Computed values

* tetragonal ordered In0.5Al0.5Sb (P-4m2, no. 115): GGA-PBE elastic constant C33 64.66 GPa, elastic constant C44 30.68 GPa, Poisson's ratio (Hill average) 0.265, Vickers hardness (empirical estimate) 3.645 GPa, longitudinal speed of sound in a polycrystal 3.944 km/s, transverse speed of sound in a polycrystal 2.229 km/s
* Sn2SSe (P4/mmm), +0.8% uniaxial strain along [100]: r²SCAN (remark: without LO-TO splitting) highest zone-center phonon 95 cm-1
* cubic Sr2TiPbO6 (Fm-3m, no. 225): GGA-PBE (remark: doubtful: it includes the strain energy of another functional's geometry) formation energy -2.50 eV/atom
* orthorhombic LiHgPO4 (Pnma, no. 62): SevenNet-0 (machine-learned potential) bulk modulus 66 GPa
* rhombohedral YAlPAs (R3m, no. 160), lattice parameters set to InAlPAs values: PET-OMAD-S (machine-learned potential) (remark: without LO-TO splitting) highest zone-center phonon 450 cm-1
* IrCr2O6 (P42/mnm): PBE+U magnetic moment 0.57 μB/atom
* GaS, sheet, +1% uniaxial strain in its plane, at right angles to a shortest lattice vector: PET-MAD-S 1.6 (machine-learned potential) energy relative to the unstrained cell 0.900 meV/atom, uniaxial stress, positive in tension 0.810 N/m
* monoclinic ZrRuGe2Si2 (C2, no. 5), under uniaxial strain of -1% in the [010] direction: GGA-PBEsol longest distance from Zr to its first shell of neighbours 2.799 Å, mean transverse strain 0.310 %
* delta-H4NBr: PET-OMat-S (machine-learned potential) shear modulus (Hill average) 9.55 GPa, Young's modulus (Hill average) 25.40 GPa, elastic constant C11 40.07 GPa, elastic constant C12 17.20 GPa, elastic constant C44 8.47 GPa, Poisson's ratio (Hill average) 0.330
* CdZnTe2 (P3m1), -2.4% biaxial strain in the (0001) plane: PBEsol+U volume 29.7 Å³/atom
* rhombohedral B2NSb (R3m, no. 160): PET-OMAD-S (machine-learned potential) formation energy 0.62 eV/atom
* hexagonal NbReSe4 (P-6m2, no. 187): DFT-LDA density of states within about 0.2 eV of the Fermi level 0.783 states/eV per atom
* trigonal NbZrCrN3 (P3m1, no. 156): HSE theoretical band gap 0.00 eV
* Pb2ZrTiO6 (P4/mmm): GGA-PBE theoretical smallest direct gap 2.303 eV
* orthorhombic Au3NiSn4 (Pmma, no. 51): GGA-PBEsol theoretical band gap 0.00 eV
* monoclinic Ag3AuCu2Sn2 (Pm, no. 6), biaxially strained by +1.5% in the (010) plane: PW91 density of states within about 0.2 eV of the Fermi level 0.275 states/eV per atom, mean in-plane stress, positive in tension 1.311 GPa